Simulation summary

Ag8In3Bi (#160) | SG4 (remark: doubtful: the k-mesh, or the interpolation on it, may be too coarse) | density of states N(E) averaged over approximately E_F ± 0.4 eV 0.282 states/eV per atom
ordered Hf0.5Ti0.5SeTe (#156), under 1.5 GPa | rev-vdW-DF2 | density of states N(E) averaged over approximately E_F ± 0.2 eV 0.360 states/eV per atom